Simulation summary

tetragonal Al$_8$Ag [I4/mmm, tetragonal], (110) surface plane, 12.1 Å film by r²SCAN+SOC (remark: doubtful) → near-Fermi-level density of states (DOS, window half-width ≈ 0.2 eV) 0.350 states/eV per atom
monoclinic SnPd$_5$ [C2/m, monoclinic], (100) surface plane, 16.5 Å film by r²SCAN+SOC → workfunction 4.6 eV